Computed values

anatase TiO2 (space group I41/amd), Co on Ti's site, charge +1, spin 1, about Cs symmetry, nucleus: Ti with 6 O at 1.93 to 1.97 Å, 3.72 Å from the atom with the most spin by r2SCAN on HSE06 geometries (remark: not checked against measurements; a lower, rearranged state exists) => nuclear quadrupole coupling constant CQ of ⁴⁷Ti 10.8 MHz